Task: estimate the DFT-r2SCAN result for CeReRuB₆ (space group Imm2).
Answer: magnetic moment per atom 0.00 μB/atom